Calculations on the (0001) surface of Bi2Te2S (R-3m) with band alignment (HSE06, as a correction to r²SCAN+rVV10) yield a limiting barrier from rutile TiO2 by HSE06 of -3.45 eV, a barrier for holes from rutile TiO2 by HSE06 of -3.45 eV and a barrier for electrons from rutile TiO2 by HSE06 at the most stable face of 0.50 eV.
Calculations on the (112) facet of scheelite-type AgTcO4 with band alignment (HSE06, as a correction to r²SCAN+rVV10) (remark: about 0.4 eV less on a face of like energy) yield a limiting barrier from rutile TiO2 by HSE06 of -0.52 eV.
With band alignment (HSE06, as a correction to r²SCAN+rVV10), we obtain for the (0001) facet of rhombohedral Pb4SnTeS4 (R3m) (remark: about 0.3 eV less on a face of like energy) a limiting barrier from rutile TiO2 by HSE06 of -3.95 eV and a barrier for holes from rutile TiO2 by HSE06 of -3.95 eV.